Computed values

At the r2SCAN+rVV10 level, SrTiO3 (100)/CdZnTe2 (001) [zincblende (100)], coincidence cell 2 shows a W_sep of 0.733 J/m², a shortest distance across the interface of 1.91 Å and an interfacial dipole of -2.37 eV.

According to r2SCAN+rVV10, ScB12 (110)/InGaAs2 (100) [zincblende (110)] (remark: this method failed a lab check: work of separation) has a W_sep of 2.03 J/m².

According to r2SCAN+rVV10, MnPt (101)/Ti3Al (10-10) has a W_sep of 4.33 J/m², a shortest distance across the interface of 2.61 Å and a ΔΦ (MnPt relative to Ti3Al) of 1.44 eV.

At the r2SCAN+rVV10 level, SrSn (010)/Ta4AlC3 (0001) shows a W_sep of 1.67 J/m², a shortest distance across the interface of 2.77 Å and a ΔΦ (SrSn relative to Ta4AlC3) of -2.78 eV.

At the r2SCAN+rVV10 level, ZnSe (111)B/CdBr2 (0001) [4H polytype], coincidence cell 2 shows a W_sep of 0.323 J/m², a shortest distance across the interface of 2.54 Å and an interfacial dipole of 0.856 eV.

At the r2SCAN+rVV10 level, Sr2ZnN2 (110)/ZnO (10-10), coincidence cell 2 shows a W_sep of 1.39 J/m², a shortest distance across the interface of 2.16 Å and an interfacial dipole of -2.31 eV.

At the r2SCAN+rVV10 level, hexagonal C (0001)/monoclinic MoTe2 (001) shows a W_sep of 0.325 J/m², a shortest distance across the interface of 3.54 Å and a ΔΦ (C relative to MoTe2) of -0.473 eV.

According to r2SCAN+rVV10, Pd4Se (110)/TiAl (101), coincidence cell 4 has a W_sep of 4.76 J/m², a shortest distance across the interface of 2.49 Å and a ΔΦ (Pd4Se relative to TiAl) of 0.308 eV.